{"formula": "Ca4MgPt", "sg": "F-43m", "xc": "DFT-r2SCAN", "mean net atomic charge of Ca from Bader analysis [e]": 1.15, "mean net atomic charge of Mg from Bader analysis [e]": -1.66, "mean net atomic charge of Pt from Bader analysis [e]": -2.95}
{"formula": "CsK2ScF6", "sg": "P21/c", "xc": "DFT-HSE06", "calculated bandgap [eV]": 8.40}
{"formula": "TlPuSiS4", "sg": "P-1, no. 2", "xc": "r²SCAN+rVV10", "magnitude of the Pu spin magnetic moment with spin-orbit coupling [Bohr magnetons]": 4.58, "total spin magnetization with SOC [μB per formula unit]": 4.85}
{"formula": "TlPbSbCl6", "sg": "P-31c, no. 163", "xc": "DFT-HSE06", "calculated smallest direct gap [eV]": 3.25, "calculated SOC-corrected band gap [eV]": 2.98, "calculated smallest direct gap including spin–orbit coupling (SOC) [eV]": 2.98}
{"formula": "CaPd4Cu2", "sg": "I4/mmm, no. 139", "xc": "DFT-r2SCAN", "volume [Å³ per atom]": 15.8}
{"formula": "body-centered cubic elemental potassium", "xc": "DFT-r2SCAN", "elastic modulus c11 [GPa]": 4.0, "elastic modulus c12 [GPa]": 3.2, "elastic modulus c44 [GPa]": 2.6, "observed": "C11 3.7 GPa (300 K), C12 3.15 GPa (bcc, single crystal, 295 K, adiabatic), C44 1.88 GPa (single crystal, 298 K, adiabatic)"}
{"formula": "PuOBr2", "sg": "Immm, no. 71", "xc": "r²SCAN+rVV10 shifted to the HSE06 gap", "calculated absorption onset relative to the band gap [eV]": 0.64, "lowest photon energy with direct absorption coefficient α_dir ≥ 10 μm⁻¹ [eV]": 3.14, "α_dir(589 nm) [per μm]": 0.00, "ideal solar conversion efficiency of a 0.5 micron thick PV cell without phonon-assisted absorption [%]": 5.3}
{"formula": "Y2PdCu", "sg": "P21/m, no. 11", "xc": "DFT-r2SCAN", "dNN(Pd–Cu) [angstrom]": 2.76, "dNN(Y–Cu) [angstrom]": 2.91}
{"formula": "La6RhIr3", "sg": "P21/m, no. 11", "xc": "DFT-r2SCAN", "mean net atomic charge of La from Bader analysis [e]": 1.27, "mean net atomic charge of Rh from Bader analysis [e]": -1.73, "mean net atomic charge of Ir from Bader analysis [e]": -1.95}
{"formula": "Ba2Cd(OH)6", "sg": "P21/c, no. 14", "xc": "DFT-r2SCAN", "mean net atomic charge of Ba from Bader analysis [e]": 1.64, "mean net atomic charge of Cd from Bader analysis [e]": 1.30, "mean net atomic charge of O from Bader analysis [e]": -1.31, "mean net atomic charge of H from Bader analysis [e]": 0.55}
{"formula": "YCuMgSe3", "sg": "Cmcm", "xc": "DFT-r2SCAN", "mean net atomic charge of Y from Bader analysis [e]": 1.92, "mean net atomic charge of Cu from Bader analysis [e]": 0.25, "mean net atomic charge of Mg from Bader analysis [e]": 1.70, "mean net atomic charge of Se from Bader analysis [e]": -1.29}
{"formula": "Sr3Pd6Bi2Sb", "sg": "P-3m1", "xc": "DFT-r2SCAN", "N(EF) including spin-orbit coupling [per eV per atom]": 0.35}
{"formula": "CeNi2Al3", "sg": "P6/mmm", "xc": "DFT-r2SCAN", "absorption cross section per unit volume of a small sphere in water from 400 to 700 nm [μm²/μm³]": 15, "absorption cross section per unit volume of a small sphere in water from 700 to 1350 nm [μm²/μm³]": 6.7}
{"formula": "RaHg4F12", "sg": "Im-3m, no. 229", "xc": "DFT-r2SCAN", "radium 6d density of states at the Fermi energy per eV per radium atom": 0.006, "mercury 5d density of states at the Fermi energy per eV per mercury atom": 0.44, "fluorine 2p density of states at the Fermi energy per eV per fluorine atom": 0.25}
{"formula": "Sc4AsSe4", "sg": "I4/m", "xc": "DFT-r2SCAN", "absorption cross section per unit volume of a small sphere in water from 400 to 700 nm [μm²/μm³]": 13, "absorption cross section per unit volume of a small sphere in water from 700 to 1350 nm [μm²/μm³]": 4.8}
{"formula": "Ti3MoRh", "sg": "Cmcm", "xc": "DFT-r2SCAN", "normalized volume derivative of the magnetic moment, (V/M)(dM/dV)": 18.4, "K [GPa]": 140}